Calculations on rhombohedral AgSn2Te4 (space group R-3m, No. 166) with r2SCAN+rVV10 yield a plasma energy of 3.25 eV, a root-mean-square Fermi velocity of 6.35 ×10⁵ m/s, a bulk resistivity × electron mean free path of 30.8 ×10⁻¹⁶ Ω m², a minimum plasma frequency of 2.34 eV, an ωp,max of 3.63 eV and a figure of merit ρλ along the optimal transport axis of 24.8 ×10⁻¹⁶ Ω m². Calculations on Ca2PtGe (space group Amm2) with r²SCAN yield a plasma energy of 3.65 eV, a root-mean-square Fermi velocity of 4.96 ×10⁵ m/s, a bulk resistivity × electron mean free path of 20.1 ×10⁻¹⁶ Ω m², a minimum plasma frequency of 1.96 eV, an ωp,max of 5.48 eV and a figure of merit ρλ along the optimal transport axis of 9.78 ×10⁻¹⁶ Ω m². Calculations on rhombohedral YMg2Rh4Sn (space group R-3m, No. 166) with r²SCAN yield a plasma energy of 3.68 eV, a root-mean-square Fermi velocity of 6.02 ×10⁵ m/s, a bulk resistivity × electron mean free path of 23.2 ×10⁻¹⁶ Ω m², a minimum plasma frequency of 3.54 eV, an ωp,max of 3.75 eV and a figure of merit ρλ along the optimal transport axis of 22.5 ×10⁻¹⁶ Ω m². Calculations on monoclinic Sc6Bi3As2Te (space group C2/m, No. 12) with r²SCAN yield a plasma energy of 2.83 eV, a root-mean-square Fermi velocity of 5.22 ×10⁵ m/s, a bulk resistivity × electron mean free path of 33.0 ×10⁻¹⁶ Ω m², a minimum plasma frequency of 2.59 eV, an ωp,max of 3.00 eV and a figure of merit ρλ along the optimal transport axis of 29.5 ×10⁻¹⁶ Ω m². With r²SCAN, we obtain for orthorhombic CaMgAg6 (space group Pmm2, No. 25) a plasma energy of 6.15 eV, a root-mean-square Fermi velocity of 9.43 ×10⁵ m/s, a bulk resistivity × electron mean free path of 12.8 ×10⁻¹⁶ Ω m², a minimum plasma frequency of 5.40 eV, an ωp,max of 6.80 eV and a figure of merit ρλ along the optimal transport axis of 11.0 ×10⁻¹⁶ Ω m². Calculations on ScZrIn2 (space group P4/mmm) with r²SCAN yield a plasma energy of 4.26 eV, a root-mean-square Fermi velocity of 5.19 ×10⁵ m/s, a bulk resistivity × electron mean free path of 14.8 ×10⁻¹⁶ Ω m², a minimum plasma frequency of 3.51 eV, an ωp,max of 4.59 eV and a figure of merit ρλ along the optimal transport axis of 13.0 ×10⁻¹⁶ Ω m². With r²SCAN, we obtain for MnSn2 (space group I4/mcm) a plasma energy of 3.67 eV, a root-mean-square Fermi velocity of 5.09 ×10⁵ m/s, a bulk resistivity × electron mean free path of 19.7 ×10⁻¹⁶ Ω m², a minimum plasma frequency of 3.28 eV, an ωp,max of 3.85 eV and a figure of merit ρλ along the optimal transport axis of 17.4 ×10⁻¹⁶ Ω m². Calculations on monoclinic Pd8AlBi2 (space group C2/m, No. 12) with r²SCAN yield a plasma energy of 4.13 eV, a root-mean-square Fermi velocity of 5.68 ×10⁵ m/s, a bulk resistivity × electron mean free path of 17.3 ×10⁻¹⁶ Ω m², a minimum plasma frequency of 3.94 eV, an ωp,max of 4.39 eV and a figure of merit ρλ along the optimal transport axis of 15.3 ×10⁻¹⁶ Ω m². With r²SCAN, we obtain for triclinic Cu5Au4Al (space group P-1, No. 2) a plasma energy of 7.32 eV, a root-mean-square Fermi velocity of 10.3 ×10⁵ m/s, a bulk resistivity × electron mean free path of 9.72 ×10⁻¹⁶ Ω m², a minimum plasma frequency of 6.85 eV, an ωp,max of 7.87 eV and a figure of merit ρλ along the optimal transport axis of 8.63 ×10⁻¹⁶ Ω m². Calculations on orthorhombic Ti2NbAl with r²SCAN yield a plasma energy of 2.78 eV, a root-mean-square Fermi velocity of 2.70 ×10⁵ m/s, a bulk resistivity × electron mean free path of 18.2 ×10⁻¹⁶ Ω m², a minimum plasma frequency of 2.44 eV, an ωp,max of 3.01 eV and a figure of merit ρλ along the optimal transport axis of 15.5 ×10⁻¹⁶ Ω m². With r²SCAN, we obtain for monoclinic LaCu6 a plasma energy of 3.10 eV, a root-mean-square Fermi velocity of 3.52 ×10⁵ m/s, a bulk resistivity × electron mean free path of 20.0 ×10⁻¹⁶ Ω m², a minimum plasma frequency of 2.66 eV, an ωp,max of 3.52 eV and a figure of merit ρλ along the optimal transport axis of 16.1 ×10⁻¹⁶ Ω m². With r²SCAN, we obtain for tetragonal NiPt6Zn (space group P4/mmm, No. 123) a plasma energy of 4.53 eV, a root-mean-square Fermi velocity of 3.22 ×10⁵ m/s, a bulk resistivity × electron mean free path of 8.58 ×10⁻¹⁶ Ω m², a minimum plasma frequency of 4.35 eV, an ωp,max of 4.62 eV and a figure of merit ρλ along the optimal transport axis of 8.24 ×10⁻¹⁶ Ω m². Calculations on orthorhombic Mg3Ga5 (space group Cmcm, No. 63) with r²SCAN yield a plasma energy of 4.31 eV, a root-mean-square Fermi velocity of 8.08 ×10⁵ m/s, a bulk resistivity × electron mean free path of 23.3 ×10⁻¹⁶ Ω m², a minimum plasma frequency of 3.36 eV, an ωp,max of 5.28 eV and a figure of merit ρλ along the optimal transport axis of 16.1 ×10⁻¹⁶ Ω m². With r²SCAN, we obtain for rhombohedral Sr2Ca2Zn3 (space group R-3m, No. 166) a plasma energy of 2.50 eV, a root-mean-square Fermi velocity of 3.54 ×10⁵ m/s, a bulk resistivity × electron mean free path of 31.2 ×10⁻¹⁶ Ω m², a minimum plasma frequency of 2.40 eV, an ωp,max of 2.55 eV and a figure of merit ρλ along the optimal transport axis of 29.6 ×10⁻¹⁶ Ω m². With r²SCAN, we obtain for tetragonal Pd4Se (space group P-42_1c, No. 114) a plasma energy of 2.60 eV, a root-mean-square Fermi velocity of 3.05 ×10⁵ m/s, a bulk resistivity × electron mean free path of 23.4 ×10⁻¹⁶ Ω m², a minimum plasma frequency of 2.29 eV, an ωp,max of 2.75 eV and a figure of merit ρλ along the optimal transport axis of 20.6 ×10⁻¹⁶ Ω m². With r²SCAN, we obtain for Sr2Ni4GeP3 (space group P4mm) a plasma energy of 4.51 eV, a root-mean-square Fermi velocity of 4.75 ×10⁵ m/s, a bulk resistivity × electron mean free path of 11.8 ×10⁻¹⁶ Ω m², a minimum plasma frequency of 3.24 eV, an ωp,max of 5.02 eV and a figure of merit ρλ along the optimal transport axis of 9.30 ×10⁻¹⁶ Ω m².